DFT results

1. amorphous In-Ga oxide (In:Ga = 2:1), defect-free, quenched sample 4: r2SCAN ΔSCF (remark: such values missed their lab check; a learned potential made the glass) change in the mean binding-energy difference O 1s less In 3d (relative to crystalline In2O3) -0.06 eV, change in the mean binding-energy difference O 1s less Ga 2p (relative to crystalline β-Ga2O3) -0.41 eV